DFT results

Crystal	System	Functional	Distance of the nickel atom from its nominal lattice position [Å]
3C-silicon carbide	Ni substitutional on C (NiC), neutral	r²SCAN	0.30